Crystal & Space group & Case & Theory & IP_HSE06 [eV] & HSE06 electron affinity [eV] \\
\hline
PbF$_4$ (lead fluoride) & I4$_1$/amd, no. 141 & (1 0 1) surface & HSE06, with the vacuum from r2SCAN+rVV10 & 11.89 & 8.66 \\